Computed values

- NiS2O7 (space group P2_1): r2SCAN+U modulus of rigidity 29 GPa, modulus of elasticity 72 GPa
- ZnCo2Si (space group P4/mmm): r2SCAN modulus of rigidity 107 GPa, modulus of elasticity 273 GPa
- CrIn28Mg3N32 (space group P3m1): r2SCAN modulus of rigidity 55 GPa, modulus of elasticity 145 GPa
- BeZnP4 (space group P43): r2SCAN modulus of rigidity 55 GPa, modulus of elasticity 135 GPa
- Al7Pd16Hf6 (space group Fm-3m): r2SCAN modulus of rigidity 65 GPa, modulus of elasticity 173 GPa
- ZrPbBa3S6 (space group R-3c): r2SCAN modulus of rigidity 28 GPa, modulus of elasticity 72 GPa
- W2TaScC4 (space group Pnnm): r2SCAN modulus of rigidity 230 GPa, modulus of elasticity 559 GPa
- TiNbWBi (space group P4/nmm): r2SCAN modulus of rigidity 25 GPa, modulus of elasticity 67 GPa
- Ru2Ba3O7 (space group I4/mmm): r2SCAN modulus of rigidity 68 GPa, modulus of elasticity 175 GPa
- Al2Au4Co2Si (space group I4/mmm): r2SCAN modulus of rigidity 38 GPa, modulus of elasticity 106 GPa
- InBiO3 (space group R3c): r2SCAN modulus of rigidity 32 GPa, modulus of elasticity 85 GPa
- Cs16W7O29 (space group Pm): r2SCAN modulus of rigidity 7 GPa, modulus of elasticity 18 GPa
- Ca2NdAg2 (space group P4/mbm): r2SCAN modulus of rigidity 18 GPa, modulus of elasticity 47 GPa
- GeSiO4 (space group I-4): r2SCAN modulus of rigidity 25 GPa, modulus of elasticity 58 GPa
- Sc3As (space group Pnma): r2SCAN modulus of rigidity 47 GPa, modulus of elasticity 117 GPa
- AlNb3Zr2GeSi2 (space group Pnma): r2SCAN modulus of rigidity 104 GPa, modulus of elasticity 258 GPa
- ZrCu2Si2 (space group Cmcm): r2SCAN modulus of rigidity 84 GPa, modulus of elasticity 208 GPa
- Nb5La6SiO24 (space group P-1): r2SCAN modulus of rigidity 39 GPa, modulus of elasticity 105 GPa
- Be4HgTe5 (space group I-4m2): r2SCAN modulus of rigidity 33 GPa, modulus of elasticity 82 GPa
- Ti5Ge4 (space group P4_12_12): r2SCAN modulus of rigidity 85 GPa, modulus of elasticity 212 GPa
- WP2O7 (space group I-42d): r2SCAN modulus of rigidity 50 GPa, modulus of elasticity 130 GPa
- Ta7W (space group Pm-3): r2SCAN+rVV10 modulus of rigidity 55 GPa, modulus of elasticity 151 GPa
- CoCs2Te3O12 (space group R-3m): r2SCAN+U modulus of rigidity 77 GPa, modulus of elasticity 192 GPa
- AlCo3Fe2 (space group P-3m1): r2SCAN modulus of rigidity 123 GPa, modulus of elasticity 307 GPa